Simulation summary

Task: estimate the PBE+D4 result for a Br substitutional on S (next to 3 Ga and 1 Li) in LiGaS2 (R3m) (25% Br) (remark: doubtful: the moment doesn't fit the electron count, so bands are partly filled on this k-mesh).
Answer: theoretical gap between filled and empty levels 0.000 eV

Q: What does r2SCAN+rVV10 give for a Pb substitutional on Cu in CuHFCl (R3m) (under -1% of biaxial strain in the (0001) plane (on the ordered crystal's own axes), 1 in 8)?
A: The theoretical gap between filled and empty levels is 0.190 eV.

Task: estimate the hybrid DFT (HSE06) result for a Sn substitutional on P (site 3 of 3) in In3P2As (Pmm2) (1 in 8).
Answer: theoretical gap between filled and empty levels 0.000 eV

Q: What does hybrid DFT (HSE06) give for N substituting for P (next to 4 In) in In3Al3P2Sb4 (P3m1) (1 in 6) (remark: doubtful: the step to a band edge, which was taken from another method's bands, may not hold here)?
A: The theoretical gap between filled and empty levels is 0.000 eV.

Q: What does DFT (PBE) give for a Zr substitutional on Nb in NbAs (I4_1md) (10% Zr)?
A: The theoretical gap between filled and empty levels is 0.000 eV.

Q: What does DFT (PBEsol) give for a neutral As vacancy (site 3 of 6) in InGaAs2 (P1) (24-atom cell)?
A: The theoretical gap between filled and empty levels is 0.000 eV.

Task: estimate the DFT (r2SCAN) result for a Bi substitutional on Ge (site 1 of 2) in Si5CGe4 (Imm2) (25% Bi).
Answer: theoretical gap between filled and empty levels 0.000 eV

Task: estimate the PBEsol+D3 result for a neutral As vacancy (site 4 of 6) in GaB5As6 (Cm) (36-atom cell) (remark: doubtful: the moment doesn't fit the electron count, so bands are partly filled on this k-mesh).
Answer: theoretical gap between filled and empty levels 0.000 eV

Q: What does GFN1-xTB (tight binding) give for a neutral Si vacancy in SiGe (C2/m) (under -1% of biaxial strain in the (11-20) plane ({110} on the underlying cubic axes), 36-atom cell)?
A: The theoretical gap between filled and empty levels is 0.000 eV.

Task: estimate the PBE+D3(BJ) result for a neutral In vacancy (site 2 of 3) in InGaN2 (P3m1) (36-atom cell).
Answer: theoretical gap between filled and empty levels 0.028 eV

Task: estimate the DFT (LDA) result for a neutral Ge vacancy (site 1 of 3) in SnSi4Ge5 (I-4m2) (30-atom cell).
Answer: theoretical gap between filled and empty levels 0.000 eV

Q: What does rev-vdW-DF2 give for N at a substitutional site in 3R graphite (C) (under -0.75% of biaxial strain in the (0001) plane, 1.56% N)?
A: The theoretical gap between filled and empty levels is 0.000 eV.

Task: estimate the DFT (LDA) result for C substituting for N (next to 3 Sc and 3 Y) in YSc2In2N5 (R-3m) (20% C).
Answer: theoretical gap between filled and empty levels 0.000 eV

Task: estimate the MS2 result for a neutral Se antisite on the S site in Hf2SSe3 (P3m1) (under -2% of biaxial strain in the (0001) plane, 24-atom cell).
Answer: theoretical gap between filled and empty levels 0.060 eV

Task: estimate the DFT (LDA) result for Sn substituting for In (site 3 of 3) in In3GaAs4 (R3m) (1 in 12).
Answer: theoretical gap between filled and empty levels 0.000 eV

Task: estimate the HSE06@PBE result for a neutral O vacancy in Na3OCl (Pm-3m) (35-atom cell).
Answer: theoretical gap between filled and empty levels 1.855 eV